DFT results

According to r2SCAN, Ag-doped Σ9 (221)[1-10] symmetric tilt grain boundary of fcc Rh (replacing Rh at the most open boundary site, coverage of one solute atom per 0.87 nm²) (remark: this method missed its lab check) has an energy of the segregated solute minus that of the solute on a substitutional site in bulk Rh of -0.26 eV.